compound; case; functional; remark; mean S-Ni ICOHP (added S bonded to 2 Al and 2 Ni) [eV]; mean S-Ni bond order ICOBI (added S bonded to 2 Al and 2 Ni); mean S-Al ICOHP (added S bonded to 2 Al and 2 Ni) [eV]; mean S-Al bond order ICOBI (added S bonded to 2 Al and 2 Ni)
bare NiAl(110) following sulfur adsorption, 8.7 × 10¹⁴ cm⁻² S added; A = 0.92 nm² per surface cell; r2SCAN+rVV10; "a rebuilt layer, which a real surface needn't reach; from a provisional projection"; -1.48; 0.24; -4.49; 0.60